Computed values

Compound; Theory; Remark; Eth (thermochemical, 0 K) [eV]
polar dissociation of an isolated Se(CF3)Cl molecule to SeCl⁻ and CF3⁺ by electron impact; r2SCAN-D4//ωB97X-D3(BJ); not checked against measurements; 9.15